Simulation summary

HSE06 hybrid DFT gives the point defect Br_O (2-fold site) in palmierite-type V₂Sr₃O₈ (on 1 of 16 sublattice sites) a total magnetic moment per cell of 1 Bohr magnetons and a largest atomic spin magnetic moment of 0.927 Bohr magnetons.
WC gives the neutral point defect Va_Zn (next to 3 Cu and 5 Zn) in Zn₇Cu₄La₃ in No. 12 (28-atom host supercell, chemical potentials taken from the elemental phases) (remark: doubtful: it includes the strain energy of another functional's geometry) an E_form of 1.79 eV.
r2SCAN meta-GGA gives a neutral C interstitial in HfTi2Si2 in P4/mbm (30-atom cell, from the pure elements) an E_form of 0.05 eV.
DFT (PBEsol) predicts that CuCo₂Ru₃ (010) in No. 38 (t_film = 3.9 Å) has a magnetization M of 0.39 μ_B/atom.
rVV10 predicts that an ultrathin sheet of Sn₂TaS₄Se₂ in No. 8 (number of layers: 1) has a mean density of states in a window of roughly ±0.2 eV centred on E_F of 0.205 states/eV per atom.
r2SCAN+D3(BJ)-ATM+SOC predicts that ThNa₂F₆ (112̄0) in No. 162 (t_film = 11.3 Å) has a surface energy per unit area of 0.53 J m⁻².
PBEsol+D3(BJ) gives HgCd₃Zn₂S₄Se₂ in No. 1 a theoretical band gap E_g of 0.60 eV.
In the lab, KBr (cubic, Fm-3m) shows a Young's modulus of 26.9 GPa (single crystal). In the lab, KBr (rocksalt, Fm-3m) shows a shear modulus of 7.2 GPa. HSE06 hybrid DFT gives KBr in No. 160 a modulus of rigidity (Hill average) of 7.20 GPa, a VRH Young's modulus of 18.43 GPa, a C11 of 21.73 GPa, a C12 of 9.54 GPa, a C13 of 8.58 GPa and a C33 of 30.07 GPa.
SOGGA predicts that a slab model of the (110) surface of AlWTaTi (ca. 12 Å thick, outermost aluminum exchanged for gallium) has a theoretical band gap E_g of 0.00 eV.
r2SCAN meta-GGA gives BiSn₄In₁₀ (100) in No. 87 (t_film = 11.2 Å) (remark: doubtful) a mean density of states in a window of roughly ±0.2 eV centred on E_F of 0.305 states/eV per atom.
HSE06 hybrid DFT gives Ru3Pt2Ni in P3m1 a mean density of states in a window of roughly ±0.2 eV centred on E_F of 0.822 states/eV per atom.
HSE06 hybrid DFT gives Ca3C3Cl2 in Cmcm (remark: doubtful) a theoretical largest E_g near the Fermi energy of 2.021 eV.